{"formula": "USbTe(100) surface", "sg": "#129", "case": "slab thickness = 6.4 Å", "xc": "HSE", "average DOS within approximately ±0.2 eV of the Fermi level [states/eV per atom]": 0.326, "spin polarisation near the Fermi level [%]": 4.70, "largest single-site spin moment (m_max) [Bohr magnetons]": 2.574}
{"formula": "HfCuZn", "sg": "#189", "xc": "GGA-PBEsol", "enthalpy of formation [eV atom⁻¹]": -0.2}
{"formula": "ZrCuGaSe3", "sg": "Cmcm", "xc": "GGA-PBEsol", "remark": "doubtful: the gap is so narrow that the bands may be crossed or inverted", "computed lowest direct band-gap energy E_dir [eV]": 0.069}
{"formula": "PbCdSe₂", "sg": "#12", "case": "Al atom occupying a Pb lattice site (site 1 of 2), 1 out of 12", "xc": "r2SCAN+rVV10", "remark": "doubtful: it includes the strain energy of another functional's geometry", "substitutional energy [eV]": 0.5}
{"formula": "Pd₅Se₄", "sg": "#14", "case": "P atom occupying a Se lattice site (site 1 of 2), 1 out of 16", "xc": "HSE", "average DOS within approximately ±0.4 eV of the Fermi level [states/eV per atom]": 0.346}
{"formula": "Zn₆S₂Se₃Te", "sg": "#115", "case": "neutral Te-on-Se antisite (site 1 of 2), 24-atom cell, μ_i = μ_i(pure element)", "xc": "PET-OMAD-S+D3(BJ) (machine-learned potential)", "E_form [eV]": 0.7}
{"formula": "MgNiO3", "sg": "Pnma", "xc": "HSE", "computed band-gap energy [eV]": 1.1}
{"formula": "Ga₂AlN₂As", "sg": "#6", "case": "neutral native As interstitial, supercell of 24 atoms", "xc": "HSE", "average DOS within approximately ±0.4 eV of the Fermi level [states/eV per atom]": 0.093}
{"formula": "YGe₂TaO₈", "sg": "#119", "case": "neutral Ge vacancy (site 1 of 2), 36-atom cell, μ_i = μ_i(pure element)", "xc": "GGA-PBEsol", "E_form [eV]": 10.8}
{"formula": "FeW3", "sg": "Fm-3m", "xc": "r²SCAN", "average DOS within approximately ±0.4 eV of the Fermi level [states/eV per atom]": 0.609, "spin polarisation near the Fermi level [%]": 27.45, "largest single-site spin moment (m_max) [Bohr magnetons]": 2.520}
{"formula": "Ba₂AuO₂I", "sg": "#166", "xc": "MACE-MPA-0 (machine-learned potential)", "c44 [GPa]": 9.86, "Poisson's ratio (Hill)": 0.355, "longitudinal wave velocity of the polycrystalline aggregate [km s⁻¹]": 3.096, "polycrystalline transverse sound velocity [km s⁻¹]": 1.470, "Debye temperature derived from elastic moduli [K]": 158.6}
{"formula": "MoSi", "sg": "#129", "case": "neutral Mo vacancy, supercell of 32 atoms, under molybdenum-rich conditions", "xc": "r2SCAN+D3(BJ)", "E_form [eV]": 3.7}
{"formula": "ordered Mg₀.₈Cd₀.₂Te", "sg": "#160", "xc": "r²SCAN", "enthalpy of formation [eV atom⁻¹]": -1.0}
{"formula": "Eu₂CN₂Cl₂(100) surface", "sg": "#12", "case": "slab thickness = 9.4 Å", "xc": "HSE", "largest single-site spin moment (m_max) [Bohr magnetons]": 6.857}
{"formula": "HfFePtAl(110) surface", "sg": "#216", "case": "slab thickness = 8.7 Å", "xc": "GGA-PBEsol", "surface energy per unit area [J/m^2]": 2.0}
{"formula": "Sc5SbSe5", "sg": "C2/m", "case": "(100) surface, 5.8 Å film", "xc": "r²SCAN", "surface energy per unit area [J/m^2]": 1.4}